Computed values

PBE run on orthorhombic GaB2As3 [Imm2], (001)-plane biaxial strain: -0.5% finished: theoretical band gap = 0.46 eV
PBE run on hexagonal Mn3ReHf9As [P63/mmc] finished: enthalpy of formation = -0.26 eV per atom